DFT results

[transition-state theory on r2SCAN+rVV10] a-HfO₂ (F coverage: 6.7 nm⁻²), reaction aniline → NHPh* + H* (by N-H scission), lateral cell area 1.19 nm², under 10 Pa of gas (remark: this method missed its lab check on sticking probabilities; includes a rearrangement of the surface; one patch of a glass that a learned potential made; the slab has a lower form; with estimated vibrations): Arrhenius activation energy of the reaction from the adsorbed state (250 °C) = 1.14 eV, log10 of the prefactor of the reaction from the adsorbed state in s⁻¹ (250 °C) = 12.5, log10 of the rate constant of the reaction from the adsorbed state in s⁻¹ (250 °C) = 1.5, log10 of the forward rate per site in s⁻¹, ignoring the reverse reaction (250 °C) = 1.4
[transition-state theory on ωB97M-V//r2SCAN+rVV10] amorphous SiO₂ with 4.1×10¹⁴ OH/cm², reaction BuCCH → C6H10(HO)* (in which the surface's Si-O bond parts, with what it took from the surface in brackets; BuCCH = 1-hexyne), lateral cell area 1.45 nm², under 10 Pa of gas (remark: r2SCAN+rVV10 missed its lab check on sticking probabilities; one patch of a glass that a learned potential made; the slab has a lower form; with estimated vibrations): log10 of the net rate per site in s⁻¹, ignoring competing reactions (150 °C) = -19.9, log10 of the net rate per site in s⁻¹, ignoring competing reactions (250 °C) = -16.4, log10 of the net rate per site in s⁻¹, ignoring competing reactions (350 °C) = -14.0, log10 of the net rate per site in s⁻¹, ignoring competing reactions (450 °C) = -12.3
[r²SCAN] amorphous InGaZnO₄, O atom (bonded to 2 Ga and 1 Zn; 3.36 Å from the defect) at interstitial H (charge -1; as a hydroxyl; nearest metals Zn at 2.4 Å, Ga at 2.5 Å, Ga at 2.5 Å, In at 2.7 Å and Zn at 3.2 Å) (remark: such values missed their lab check; a learned potential made the glass; metals trap two of the electrons, and in HSE06 such forms are almost never as stable as charge +1; includes a lasting rearrangement of the glass): quadrupole coupling C_Q of ¹⁷O = 5.70 MHz, field-gradient asymmetry η = 0.37
[transition-state theory on r2SCAN+rVV10] hydroxylated (0001) surface of wurtzite ZnO with 5.6 bridging OH groups per nm², reaction O-H* + SiMe3(NMe2) → O-SiMe3* + HNMe2 (SiMe3(NMe2) = (dimethylamino)trimethylsilane), lateral cell area 1.08 nm², under 10 Pa of gas (remark: this method missed its lab check on sticking probabilities; a lower path may exist; includes a rearrangement of the surface; the polar slab has an unscreened field; with estimated vibrations): log10 of the net rate per site in s⁻¹, ignoring competing reactions (150 °C) = -3.6, log10 of the net rate per site in s⁻¹, ignoring competing reactions (250 °C) = -3.6, log10 of the net rate per site in s⁻¹, ignoring competing reactions (350 °C) = -3.5, log10 of the net rate per site in s⁻¹, ignoring competing reactions (450 °C) = -3.5